Formula  Symmetry  Method  Density of electronic states g(E) within roughly 0.2 eV on either side of the Fermi level [states/eV per atom]
tetragonal Au5Cu  #123  LDA (VWN)  0.276
orthorhombic Co4HfNbSi4  #65  v2-sregTM  0.445